DFT results

ordered Si0.5Sn0.5 [P3m1] by r2SCAN meta-GGA → calculated minimum vertical band gap 0.762 eV
Pb6S5Se [P-3m1], (10-10) surface plane, 11.1 Å thick film by DFT (PBE) → calculated minimum vertical band gap 0.869 eV